Simulation summary

clean W(110), reaction [C4H10O3P]H* + Hf(NMe2)4 → [C4H10O3P]Hf(NMe2)3* + HNMe2 (Hf(NMe2)4 = tetrakis(dimethylamido)hafnium) at a full inhibitor layer of butylphosphonic acid (bound by BuPO3H2 → PC4H10O3* + ½ H2; 5.4 per nm²), 1.48 nm² cell, gas at 10 Pa by transition-state theory on rev-vdW-DF2//r2SCAN+rVV10 (remark: not checked against measurements; from a constrained structure, not a true saddle; with estimated vibrations) → Arrhenius parameter E$_{a}$ for the rate constant from the adsorbed state at 250 °C 5.16 eV, log10 of the surface reaction rate constant relative to the adsorbed state, k in s⁻¹, T = 250 °C -41.2, decadic logarithm of the reaction probability per incident molecule at 250 °C -55.3
amorphous Ga-Zn-O with Ga:Zn = 1:2, O atom (bonded to 4 Zn; 3.21 Å from the defect) at interstitial H (charge -1; as a hydroxyl; nearest metals Zn at 2.5 Å, Zn at 2.7 Å, Zn at 2.8 Å, Ga at 2.9 Å and Ga at 3.0 Å) by r²SCAN (remark: such values missed their lab check; a learned potential made the glass; it may ionize in a larger cell; metals trap two of the electrons, and in HSE06 such forms are almost never as stable as charge +1) → ¹⁷O QCC (C_Q) 2.95 MHz, EFG asymmetry parameter η 0.36
β-Si$_{3}$N$_{4}$ (P6$_{3}$/m), substitutional titanium on the silicon site (Ti$_{\mathrm{Si}}$), charge -1, spin 1/2, about Cs symmetry, nucleus: Si with 4 N at 1.67 to 1.74 Å, 3.13 Å from the atom with the most spin by r2SCAN on HSE06 geometries → Voronoi spin population of the atom 0.004 electrons
SiH2I2 adsorbed on bare monoclinic ZrO2(-111), coverage 0.75 per nm², intact by RPBE-D3//r2SCAN+rVV10 (remark: not checked against measurements; partly dissociated, with a bond stretched by over 18%; at best metastable, as a reacted form is lower in r2SCAN+rVV10) → electronic adsorption energy ΔE$_{ads}$, exothermic negative -1.48 eV
polar orthorhombic Hf$_{0.5}$Zr$_{0.5}$O$_{2}$ (space group 29) with a cation-site Ge fraction of 6.25%, (001) film at -3% biaxial strain, one quasi-random Hf15Zr15Ge2O64 cell, uniform polarization reversal with oxygen crossing the cation planes, through Pbcm by HSE06 on r2SCAN+rVV10 geometries → calculated bandgap energy (at the transition state) 5.28 eV
the gas-phase reaction WF4Cl2 → WF3Cl2 + F by a collision-limit estimate on ωB97M-V//PBE0-D3(BJ) (remark: not checked against measurements) → upper-bound log10 k(p→∞) at 200 °C, with k in s⁻¹ -26.5, upper-bound log10 k(p→∞) at 300 °C, with k in s⁻¹ -18.7, upper-bound log10 k(p→∞) at 400 °C, with k in s⁻¹ -13.2
fluorosilicate glass (SiOF) with 7% F (modelled as Si36F8O68), reaction Si-F + HF → Si-F + HF of one molecule with one Si-F bond, at one 1.59 Å bond picked as typical, with the attacked Si bonded to 1 F and 3 O, and the leaving F to 1 Si by r2SCAN+rVV10 (remark: barely checked against measurements; the glass is a bond-switching model; probably about 0.2 eV too low, to judge by coupled cluster on molecules) → TS energy (relative to the isolated molecule and bare glass) 1.12 eV, ΔE‡ relative to the molecule's lowest minimum beside the bond 1.62 eV
a-InGaZnO (In:Ga:Zn = 10:1:1), random atom, defect-free by HSE06 ΔSCF on r2SCAN geometries (remark: not checked against measurements; a learned potential made the glass) → O 1s core-level binding energy shift relative to the O average in the defect-free film, averaged over the 5 sites bonded to 3 In and 1 Ga 0.16 eV, O 1s core-level binding energy shift relative to the O average in the defect-free film, averaged over the 4 sites bonded to 3 In and 1 Zn 0.28 eV, average O 1s binding energy shift of the 8 O atoms coordinated by 4 In, with respect to the O average in the defect-free film 0.00 eV, Zn 2p core-level shift (CLS) averaged over 8 sites and referenced to the mean Zn binding energy in the defect-free film 0.01 eV, Zn 2p core-level shift (CLS) from the mean Zn 2p BE of the defect-free film, minimum across 8 sites -0.23 eV, highest of 8 site-resolved zinc 2p binding-energy shifts, with the zinc mean in the defect-free film taken as zero 0.43 eV
an O vacancy with 2 N in place of 2 O beside it near the interface of amorphous HfO2 on amorphous In2O3, 0.0 Å into the amorphous HfO2 from interface 1 by r²SCAN (remark: one site in one model; one charge is only metastable; the defect moves or rebonds away from this site; includes a wider rearrangement of the stack; the same calculation in HSE06 missed its lab check) → ε(+3/+2) − E$_{VBM}$, a-In$_{2}$O$_{3}$ 1.62 eV, ε(+2/+1) − E$_{VBM}$, a-In$_{2}$O$_{3}$ 2.14 eV, ε(+2/0) − E$_{VBM}$, a-In$_{2}$O$_{3}$ 1.70 eV, ε(+1/0) − E$_{VBM}$, a-In$_{2}$O$_{3}$ 1.26 eV
B–O bond cleavage in B(OH)$_{2}$-OB(OH)$_{2}$ (a cluster model of B$_{2}$O$_{3}$) by HF in aqueous solution, 3 further explicit waters, etchant at 1 mol/L, associative path by ωB97M-V/C-PCM//B3LYP-D4 (remark: this method missed its lab check; in ωB97M-V/SMD it lies below a neighboring minimum, so is no barrier from that side) → ΔG of TS2 vs. separated reactants (H transfer, 25 °C) 28.6 kJ/mol
gas-phase reaction SiHEt3 → SiHEt2 + Et by CCSD(T)//PBE0-D3(BJ) → BDE_298 362.8 kJ/mol
CH$_{3}$C(CH$_{2}$)(CH$_{3}$)NH$_{2}$* → CH$_{3}$C(CH)(CH$_{3}$)NH$_{2}$* + H* on Cu(111) by harmonic transition-state theory on optB88-vdW//rev-vdW-DF2 (remark: the same calculation in rev-vdW-DF2 missed its lab check on barriers) → log10 of the rate constant of the forward reaction in s⁻¹ at 200 °C 1.1, log10 of the rate constant of the forward reaction in s⁻¹ at 300 °C 3.1, log10 of the rate constant of the forward reaction in s⁻¹ at 400 °C 4.6, log10(k$_{rev}$/s⁻¹) at 300 °C, per site at unit coverages 8.4
amorphous InGaZnO4 with 6.9 OH per nm², surface In atom (bonded to 4 O, and to Cl of the adsorbate; 1.4 Å below the adsorbate-free surface's top heavy atom) beside intact adsorbed InCl3, coverage 0.86 per nm² by HSE06 ΔSCF on r2SCAN+rVV10 geometries (remark: its lab check passed, but had no case like this; one small patch, and a learned potential made the glass; the surface is metastable, as it has a lower form; partly dissociated, with a bond stretched by over 18%; its calibration, in a metal, may not carry over; a bond of the surface opens) → In 3d5/2 XPS binding energy referred to the vacuum level of the surface before adsorption and calibrated to a single measured peak 449.86 eV
α-cristobalite SiO$_{2}$(101) surface with 4.9 single silanol groups per nm², C atom (in C10H25HfN2O; bonded to 3 H and C; one of 5 alike) of the adsorbed product of the step O-Hf(NEtMe)3* + tBuOH → O-Hf(NEtMe)2(OtBu)* + HNEtMe (earlier: Hf(NEtMe)4 binds at O-H and loses NEtMe as HNEtMe), coverage 0.61 per nm² by HSE06 ΔSCF on r2SCAN+rVV10 geometries (remark: not checked against measurements; the product may have lower forms) → core-level C 1s binding-energy shift (relative to C bonded to 3 H and C in gaseous tBuOH) -0.45 eV
P42/nmc tetragonal ZrO$_{2}$, Y on 6.25% of cation sites, compensating O vacancies on 1.56% of O sites, clamped to the polar phase's (111) plane at +1% biaxial strain, in its own lowest orientation, one quasi-random Zr30Y2O63 cell by HSE06 on r2SCAN+rVV10 geometries (remark: not checked against measurements) → calculated bandgap energy (counting any defect levels) 5.65 eV
zinc oxide (ZnO) (P6$_{3}$mc), cobalt replacing zinc at the prismatic stacking fault on the (11$\bar{2}$0) plane, with a shift of 1/2[1-101], charge 0 by r²SCAN → Bader charge on Co at the site closest to the fault plane 1.27 e, d$_{NN}$(Co), site closest to fault plane 1.942 Å, Bader charge on Co in the bulk-like region far from the fault 1.28 e, Co nearest-neighbour distance far from the fault plane 1.973 Å, ΔV$_{rel}$ at a site remote from the fault plane 0.0 Å³